Calculated properties

| Compound | Symmetry | System | Method | Remark | Result |
|---|---|---|---|---|---|
| YRu2Ge2 | I4/mmm | Sb(Ge), site fraction 1/10 | r2SCAN | - | lattice constant a 4.261 Å; lattice constant c 9.897 Å; mean distance from the doped site to its 5 nearest neighbours 2.565 Å; change in volume per atom 1.836 % |
| Ba2BiTaO6 | R-3 | Rb substituting for Ba, 1 in 6 | r2SCAN | - | lattice constant a 6.057 Å; lattice constant c 14.77 Å; mean distance from the doped site to its 3 nearest neighbours 2.914 Å; change in volume per atom -1.079 % |
| BaAg2SiSe2Te2 | Fmm2 | Cl(Se), site fraction 1/8 | r2SCAN | - | lattice constant a 10.13 Å; lattice constant b 10.83 Å; lattice constant c 8.574 Å; mean distance from the doped site to its nearest neighbour 2.185 Å; change in volume per atom 0.313 % |
| HfZr3VN5 | I4mm | - | r2SCAN | not the ground state | lattice constant a 3.204 Å; lattice constant c 22.56 Å; density 8.219 g/cm³; mean distance to the nearest neighbour 2.202 Å; shortest distance between two atoms 2.116 Å |